Calculated properties

Within VASP (PBE+U), C in 4 nm of Ga18In18N36 is found to have a trap energy measured from the top of the valence band of 0.7935 eV, a base-10 logarithm of the SRH lifetime τ_SRH of -7.15 s and an internal quantum efficiency at 1000 A/cm² of 35.6 %. Within VASP (HSE06 on PBE+U geometries), the Sb impurity in GaN is found to have a trap energy measured from the top of the valence band of 1.189 eV, a log10 hole capture coefficient of -12.3 cm³/s, a DLTS peak position of 727 K and an emitted photon energy hν of 1.78 eV. calcium in Ga20In16N36 of thickness 10 nm was studied in VASP (PBE+U), where its trap energy measured from the top of the valence band equals 0.4694 eV, its base-10 logarithm of the SRH lifetime τ_SRH equals -4.09 s and its internal quantum efficiency at 1000 A/cm² equals 47.1 %.